Calculated properties

(101) surface of α-cristobalite SiO2 with 4.9 Q³ silanols/nm², band of the antisymmetric Hf-Cl stretch of Cl bonded to Hf (the higher in wavenumber of 2 such; one mode per cell) at the reacting site after the step Hf-O-H* + HfCl4 → Hf-O-HfCl3* + HCl (earlier: HfCl4 binds at O-H and loses Cl as HCl, then H2O replaces the grafted group's Cl with OH, releasing HCl (three times)), lateral cell size 1.6 nm² by rev-vdW-DF2 (remark: the product may have lower forms) → mean length of the stretching bonds 2.333 Å
(0001) face of beta-Si3N4 carrying 6.0 NH2 sites and 6.0 NH sites per nm², band of the antisymmetric C-H stretch of CH3 bonded to Si (4 modes per cell) at the reacting site after the step N-H* + SiMe3Cl → N-SiMe2Cl* + CH4, lateral cell size 1.5 nm² by HSE06-D3(BJ) (remark: the product may have lower forms) → mean length of the stretching bonds 1.093 Å
Ge(100)-(2×1) with the dangling bond of each dimer atom saturated by H, band of the Ge-H stretch of GeH bonded to three Ge (2 modes per cell) at the reacting site before the step Ge-H* + HfCl4 → Ge-HfCl3* + HCl, lateral cell size 1.3 nm² by PBEsol → mean length of the stretching bonds 1.549 Å
clean Si(111)-2×2 with adatoms, band of the Si-H stretch of SiH bonded to four Si (one mode per cell) at the reacting site after the step SiH4(g) → SiH3* + H* (at an adatom and the nearest rest atom (bare Si and bare Si)), lateral cell size 1.5 nm² by rev-vdW-DF2 (remark: the product may have lower forms) → mean length of the stretching bonds 1.511 Å
hydroxylated α-Al2O3(0001) surface with 15.3 bridging OH groups per nm², band of the O-H stretch of hydrogen-bonded OH bonded to two Al (one mode per cell) at the reacting site before the step O-H* + SiMe3Cl → O-SiMe3* + HCl, lateral cell size 1.4 nm² by r2SCAN+rVV10 → mean length of the stretching bonds 0.973 Å, Cartesian force constant between the bond's two atoms (along the bond) 43.7 eV/Å², hydrogen-bond length from H to O 2.08 Å